Crystal  Symmetry  Case  Method  Result
As$_{3}$Te$_{2}$  R-3m, no. 166  -  optB86b-vdW  calculated band gap 0.00 eV
Zn$_{8}$CrSn$_{3}$O$_{2}$N$_{10}$  Pc, no. 7  -  Meep, on r2SCAN with the gap of HSE06  wire grid polarizer contrast ratio at 193 nm 41.7 dB; transmission of the wire grid at 193 nm 29 %
Ag$_{3}$Ir$_{5}$S$_{9}$  R-3, no. 148  -  hybrid DFT (HSE06)  net magnetization 0.00 μB per atom
WRu$_{6}$Ir  P-6m2, no. 187  -  DFT (r2SCAN)  volume per atom 13.8 Å^3/atom
Zr3GeO8  I-42m  -  DFT (r2SCAN)  ε$_{s}$ 23.1
Ga$_{3}$PTe$_{3}$  Cc, no. 9  temperature: 900, bands: hse06, carriers: holes, doping: 19  strained cells' levels (r2SCAN, without spin-orbit coupling)  valence-band deformation potential 2.2 eV
BeSiS3  C2221  (100) surface  DFT (r2SCAN)  surface energy 0.32 J m-2
Heusler Rh$_{2}$MnAl  -  -  DFT (r2SCAN)  density 8.79 g cm⁻³; energy above the convex hull of competing phases -13 meV/atom; crystal binding energy relative to isolated atoms 5.27 eV/atom; DOS(E$_{F}$) 0.47 per eV per atom
(110) Cd$_{3}$ZnS$_{4}$ surface  I-42m, no. 121  -  DFT (r2SCAN)  surface energy 0.48 J m-2
SrV$_{2}$O$_{5}$  Pmmn, no. 59  -  r2SCAN+U  modulus of rigidity 46 GPa; E-modulus 113 GPa
GaAsO4  Cmmm  -  DFT (r2SCAN)  B$_{0}$ 218 GPa
Cs$_{3}$Bi$_{2}$NbV$_{2}$O$_{12}$  Cc, no. 9  -  DFT (r2SCAN)  volume per atom 18.6 Å^3/atom
Pt$_{2}$ZrO$_{6}$  P-31m, no. 162  temperature: 300, grain: 50  Boltzmann equation in PET-MAD, on a structure that the potential relaxed and DFT didn't  average lattice thermal conductivity at 300 K from the Boltzmann transport equation with a machine-learned potential 24.99 W/(m·K); κ$_{L}$ along the highest-κ$_{L}$ direction (BTE, MLIP, 300 K) 28.78 W/(m·K); Boltzmann-transport lattice thermal conductivity κ$_{l}$ along the poorest-conducting direction at 300 K from a machine-learned force field 17.40 W/(m·K); ratio of κ$_{L}$ along the most conductive direction to that along the least conductive at 300 K (Boltzmann transport, ML interatomic potential) 1.65; average isotopically pure lattice thermal conductivity at 300 K (BTE, machine-learning potential) 25.42 W/(m·K); mean relative phonon linewidth at 300 K (BTE, machine-learning potential) 0.60 %
Ho$_{2}$Al  Pnma, no. 62  -  r2SCAN, from the Fermi surface  average plasma frequency 2.52 eV
BeGaBO$_{4}$  I-4, no. 82  -  DFT (r2SCAN)  lattice contribution to the thermal conductivity at 300 K, maximized over direction (Boltzmann equation, r2SCAN functional) 72.80 W/(m·K); ratio of lattice thermal conductivity to coefficient of linear thermal expansion at 300 K (r2SCAN) 16.47 MW/m
Ni$_{5}$GeO$_{4}$(BO$_{3}$)$_{2}$  Pnma, no. 62  -  r2SCAN+U  E$_{form}$ -1.80 eV/atom